DFT results

Task: estimate the SOGGA result for the (10-10) facet of CaAg2In (P63/mmc, hexagonal) (8.2 Å thin film).
Answer: electron work function 3.41 eV

Task: estimate the PBEsol result for the (001) surface of C54 TiGe2 (Fddd) (10.9 Å film).
Answer: electron work function 4.12 eV

Q: What does PBEsol give for the (100) facet of YAuBi2 (P4/nmm, tetragonal) (9.2 Å thin film)?
A: The electron work function is 3.93 eV.

Task: estimate the HSE12s result for the (110) surface of Ni8Sb (I4/mmm) (10.6 Å film) (remark: doubtful).
Answer: electron work function 4.41 eV

Q: What does mBEEF give for the (110) facet of W2Pt3Pd (Pmm2, orthorhombic) (6.8 Å thin film)?
A: The electron work function is 5.35 eV.

Task: estimate the HISS result for a (100)-oriented film of RhCo2Pt (ca. 7 Å thick, outermost cobalt exchanged for aluminum) (remark: doubtful).
Answer: electron work function 4.78 eV

Task: estimate the HSE03 result for the (001) surface of CaPdIn2 (Cmcm) (7.7 Å film).
Answer: electron work function 3.82 eV

Q: What does vdW-DF-C09 give for the (10-11) surface of Rh3Sn4 (R-3m) (3.5 Å film)?
A: The electron work function is 4.35 eV.

Q: What does PBEsol give for a (010)-oriented film of TiVO4 (thickness ≈ 8 Å, indexed as {100} in the underlying tetragonal cell, S substituted for the outermost O)?
A: The electron work function is 4.93 eV.

Task: estimate the r2SCAN+SOC result for the (111) facet of L12 VPd3 (4.4 Å thin film).
Answer: electron work function 4.82 eV

Task: estimate the WC result for the (101) facet of ScV2Ga4 (I4/mmm, tetragonal) (4.0 Å thin film).
Answer: electron work function 4.64 eV

Q: What does AM05 give for a neutral missing indium atom (v_In) (site 3 of 6) in a sheet of In6Ga2TeSe7 (32-atom simulation cell)?
A: The electron work function is 5.27 eV.